DFT results

crystal  case  theory  net Bader charge on the adsorbate [e]  work function change on adsorption [eV]  magnitude of the adsorbate's Hirshfeld spin moment [μB]
atomic F adsorbed on Ru(0001), with a quarter layer of O in hcp hollows (2×2)  0.99 adsorbates per nm²  r2SCAN+rVV10  -0.62  0.38  0.00